Simulation summary

With N12, we obtain for Ag3 Au3 In5 Pt1 [P3m1, No. 156] a calculated band gap of 0.00 eV.

With DFT-HSE06, we obtain for S7 Sb4 Si1 [P-3m1, No. 164] a calculated band gap of 0.67 eV.

Calculations on C2 Hf5 P2 Zr1 [Amm2, No. 38] with r²SCAN-L yield a calculated band gap of 0.00 eV.

Calculations on Pb2MgSeTe2 [I4/mmm] (on the lattice of Pb2CdSeTe2) with DFT-HSE06 yield a calculated band gap of 1.18 eV.

With DFT-PBEsol, we obtain for In3 Ir1 Mg1 [Pm-3m, No. 221] a calculated band gap of 0.00 eV.

With DFT-PBEsol, we obtain for TiRhPtCu [Pmmm] a calculated band gap of 0.00 eV.

With GW (G0W0@PBEsol), we obtain for Ag3 Cl1 I2 [Imm2, No. 44] a calculated band gap of 2.28 eV.

With DFT-PBEsol, we obtain for Cr1 Ta11 [Cmmm, No. 65] a calculated band gap of 0.00 eV.

With OFR2, we obtain for Pt3Ga2 [P-3m1] a calculated band gap of 0.00 eV.

With r²SCAN+SOC, we obtain for La2 Pt4 Si3 Ta1 [P-4m2, No. 115] a calculated band gap of 0.00 eV.

With PBE0, we obtain for Ba2 Bi1 Li2 Sb1 [P-6m2, No. 187] a calculated band gap of 1.80 eV.

Calculations on F11 O5 Sb7 [C2, No. 5] with GW (G0W0@HSE06) yield a calculated band gap of 5.82 eV.

With DFT (LDA), we obtain for La2NiSnO6 [P4/mmm] (at 4.5 GPa) a calculated band gap of 0.00 eV.

Calculations on Al6 Sc1 Y2 Zn6 [Fmmm, No. 69] (ε_[001] = +1.2%, uniaxial) with HISS yield a calculated band gap of 0.00 eV.

With DFT-HSE06, we obtain for Al1 In3 N5 Y1 [Imm2, No. 44] a calculated band gap of 1.32 eV.

With r²SCAN+rVV10, we obtain for C1 La1 Si2 V2 [P4/mmm, No. 123] a calculated band gap of 0.00 eV.

With LAK, we obtain for Hf1 La2 O6 Pb1 [R3, No. 146] a calculated band gap of 3.56 eV.

With DFT-PBEsol, we obtain for Co2 Np1 [Fd-3m, No. 227] (under biaxial strain of +1.5% in the (001) plane) a calculated band gap of 0.00 eV.

With PBEsol+DMFT, we obtain for Pt3NiS8 [R-3m] (+0.8% biaxial strain in the (10-10) plane) a calculated band gap of 0.30 eV.

Calculations on Cd1 Cu2 S1 Se3 Si1 [Cm, No. 8] with DFT-HSE06 yield a calculated band gap of 1.70 eV.

Calculations on Sr3Ru2O7 [I4/mmm] (+1% biaxial strain in the (110) plane) with HISS yield a calculated band gap of 0.00 eV.

Calculations on B1 C3 Ru2 [Fmm2, No. 42] with DFT-HSE06 yield a calculated band gap of 0.00 eV.

With vdW-DF-cx, we obtain for Cu1 Ru1 Ta2 [P4/mmm, No. 123] a calculated band gap of 0.00 eV.

With rev-vdW-DF2, we obtain for selenium (Se) [C2/m, No. 12] (at p = 6 GPa) a calculated band gap of 0.00 eV. Experimentally, Se (phase not stated) at ambient pressure has a band gap of 1.85 eV (298 K, indirect).